(101)-oriented alpha-cristobalite SiO2 with 4.9 Q3 Si-OH surface sites per nm², loss peak (mostly the C-H stretch of CH bonded to two C and Ru) in the infrared difference spectrum (after less before, reacting groups only, field normal to the surface, 20 cm-1 line width) of the step O-Ru(C5H5)* + HCOOH → O-Ru(O2CH)* + CpH (earlier: RuCp2 binds at O-H and loses Cp as CpH), cell area 1.6 nm² / r²SCAN+rVV10 (remark: not checked against measurements; the product may have lower forms) / IR band strength lost per cell, taken as that of one line with the same peak amplitude 1.9 km/mol
hydroxylated α-Al2O3(0001), with 15.3 bridging OH per nm², loss peak (mostly the umbrella of CH3 bonded to Si) in the infrared difference spectrum (after less before, reacting groups only, field normal to the surface, 20 cm-1 line width) of the step O-SiMe3* + Al2Me6 → O-Al2Me5* + SiMe4 (earlier: SiMe3(NMe2) binds at O-H and loses NMe2 as HNMe2), 1.4 nm² cell / r²SCAN+rVV10 (remark: not checked against measurements; the product may have lower forms) / IR band strength lost per cell, taken as that of one line with the same peak amplitude 27 km/mol